Computed values

formula, space group, system, method, remark, result
BiInSe2, R3m, "uniaxially strained by +1.5% along [1-100], zero transverse strain", HSE, -, computed band gap 0.66 eV
CrPS4, -, nanosheet, DFT-LDA, -, valence band maximum below the vacuum level 5.59 eV
PbPd6Sb, P4/mmm, -, TPSS, -, average DOS within approximately ±0.2 eV of the Fermi level 0.480 states/eV per atom
Co2Rh, Fd-3m, -, BEEF-vdW, -, formation enthalpy 0.03 eV atom⁻¹
ScCr2Ge2, I4/mmm, -, r²SCAN, -, total magnetic moment per atom 0.00 μB/atom
Mo2Cr4Nb, R-3m, keeping the VCr4Mo2 lattice, LAK, -, average DOS within approximately ±0.2 eV of the Fermi level 0.546 states/eV per atom
GaYAg2GeO6, C2, P = 1.5 GPa, r²SCAN, -, average electron effective mass 0.47 m0
Bi2HgAgSr2, P3m1, "biaxial ε_∥ = -1.5%, (0001) plane", DFT-LDA, -, average DOS within approximately ±0.4 eV of the Fermi level 0.255 states/eV per atom
PtCo2Fe4Mn, I4/mmm, -, rVV10, without LO-TO splitting, maximum zone-center phonon frequency (no LO-TO splitting) 303 cm-1
Cu2LuMg, Fm-3m, -, r2SCAN+D4, -, formation enthalpy -0.17 eV atom⁻¹
TaPb2O4, I4/mmm, -, GGA-PBEsol, -, cell volume per atom 15.0 A^3/atom
GaZn2AgO4, Ama2, -, SevenNet-0 (machine-learned potential), -, formation enthalpy -1.26 eV atom⁻¹
Lu2TeS, R3m, -, PET-OMat-S (machine-learned potential), -, arithmetic mean of the Voigt and Reuss shear moduli 44.42 GPa; polycrystalline Young's modulus (Hill) 112.9 GPa; relative total energy (R-3m phase taken as zero) -23.73 meV per atom; Hill-averaged Poisson ratio 0.271; isotropic aggregate V_P 3.943 km/s; polycrystalline transverse sound velocity 2.211 km/s
CuMoNbTi, Pmmm, -, BLYP, -, average DOS within approximately ±0.4 eV of the Fermi level 0.882 states/eV per atom
Mo2IrCo5, Amm2, +0.75% shear strain between [010] and [100], PET-OMat-S (machine-learned potential), -, energy relative to the unstrained structure 0.221 meV per atom; shearing stress 0.789 GPa
Co5AlSi4, P4/mmm, -, GGA-PBEsol, -, average DOS within approximately ±0.2 eV of the Fermi level 0.761 states/eV per atom; highest spin moment of any atom 0.526 μ_B